DD-PBE0 on HSE06 geometries predicts that S on O's site in alpha-quartz SiO2 (P3221) (charge +1, spin 1/2, about C1 symmetry, nucleus: O with 2 Si at 1.62 Å, 3.11 Å from the atom with the most spin) has an isotropic ¹⁷O HFCC of -9.06 MHz, an anisotropic ¹⁷O hyperfine coupling constant b (A∥ = a + 2b) of -2.76 MHz, a ¹⁷O quadrupole coupling constant of -5.44 MHz and a site spin magnetisation (Voronoi-cell integration) of 0.018 electrons.
DD-PBE0 on HSE06 geometries gives Ni_i in baddeleyite-type HfO2 (charge +1, spin 1/2, about Ci symmetry, nucleus: O with 4 Hf at 2.14 to 2.28 Å, 2.68 Å from the atom with the most spin, mean of 2 alike) an isotropic ¹⁷O HFCC of 3.48 MHz, an anisotropic ¹⁷O hyperfine coupling constant b (A∥ = a + 2b) of -0.25 MHz, a ¹⁷O quadrupole coupling constant of -0.91 MHz and a site spin magnetisation (Voronoi-cell integration) of -0.005 electrons.